Simulation summary

When Bi₂La₄SbTe in P2/m, No. 10 is calculated with r²SCAN+rVV10, the partial DOS of La 5d states at EF per eV and La atom is 0.44, the partial DOS of La 4f states at EF per eV and La atom is 0.071, the partial DOS of Bi 6s states at EF per eV and Bi atom is 0.001, the partial DOS of Bi 6p states at EF per eV and Bi atom is 0.073, the partial DOS of Sb 5s states at EF per eV and Sb atom is 0.002 and the partial DOS of Sb 5p states at EF per eV and Sb atom is 0.067.
We ran r²SCAN on Hf3IrAl3Si2 in P-62m and found that its partial DOS of Hf 5d states at EF per eV and Hf atom is 1.16, its partial DOS of Ir 5d states at EF per eV and Ir atom is 0.44, its partial DOS of Al 3p states at EF per eV and Al atom is 0.20 and its partial DOS of Si 3p states at EF per eV and Si atom is 0.11.
When In₃Au₂Sr₂ in C2/m, No. 12 is calculated with r²SCAN, the partial DOS of Sr 4d states at EF per eV and Sr atom is 0.56, the partial DOS of Au 5d states at EF per eV and Au atom is 0.099, the partial DOS of In 5s states at EF per eV and In atom is 0.068 and the partial DOS of In 5p states at EF per eV and In atom is 0.56.
When Zr₅SiBi₃ in P6₃/mcm, No. 193 is calculated with r²SCAN, the partial DOS of Zr 4d states at EF per eV and Zr atom is 0.67, the partial DOS of Si 3p states at EF per eV and Si atom is 0.10, the partial DOS of Bi 6s states at EF per eV and Bi atom is 0.023 and the partial DOS of Bi 6p states at EF per eV and Bi atom is 0.093.
When YRh2B in P6222 is calculated with r²SCAN, the partial DOS of Y 4d states at EF per eV and Y atom is 0.54, the partial DOS of Rh 4d states at EF per eV and Rh atom is 0.42 and the partial DOS of B 2p states at EF per eV and B atom is 0.33.
When GaPdMg₂Ba in P4/mmm, No. 123 is calculated with r²SCAN, the partial DOS of Ba 5d states at EF per eV and Ba atom is 0.62, the partial DOS of Pd 4d states at EF per eV and Pd atom is 0.14, the partial DOS of Ga 4s states at EF per eV and Ga atom is 0.017 and the partial DOS of Ga 4p states at EF per eV and Ga atom is 0.42.
When Pd₂Ti₂Hf in I4/mmm, No. 139 is calculated with r²SCAN, the partial DOS of Hf 5d states at EF per eV and Hf atom is 1.09, the partial DOS of Ti 3d states at EF per eV and Ti atom is 0.55 and the partial DOS of Pd 4d states at EF per eV and Pd atom is 0.21.
When Zn₄Au₃Ni₂ in C2/m, No. 12 is calculated with r²SCAN, the partial DOS of Ni 3d states at EF per eV and Ni atom is 0.53, the partial DOS of Au 5d states at EF per eV and Au atom is 0.063 and the partial DOS of Zn 3d states at EF per eV and Zn atom is 0.007.
We ran r²SCAN on SnNi₂Mg in P6₃/mmc, No. 194 and found that its partial DOS of Ni 3d states at EF per eV and Ni atom is 0.63, its partial DOS of Sn 5s states at EF per eV and Sn atom is 0.054 and its partial DOS of Sn 5p states at EF per eV and Sn atom is 0.50.
We ran r²SCAN on Ga₂InSr in Pnma, No. 62 and found that its partial DOS of Sr 4d states at EF per eV and Sr atom is 0.30, its partial DOS of In 5s states at EF per eV and In atom is 0.030, its partial DOS of In 5p states at EF per eV and In atom is 0.21, its partial DOS of Ga 4s states at EF per eV and Ga atom is 0.023 and its partial DOS of Ga 4p states at EF per eV and Ga atom is 0.32.
We ran r²SCAN on Ir₂CoFeTa₂Mg₂ in P4̄m2, No. 115 and found that its partial DOS of Ta 5d states at EF per eV and Ta atom is 0.31, its partial DOS of Fe 3d states at EF per eV and Fe atom is 1.16, its partial DOS of Co 3d states at EF per eV and Co atom is 0.16 and its partial DOS of Ir 5d states at EF per eV and Ir atom is 0.25.
We ran r²SCAN+rVV10 on La₈GeTe₄S₃ in R3̄m, No. 166 and found that its partial DOS of S 3p states at EF per eV and S atom is 0.039.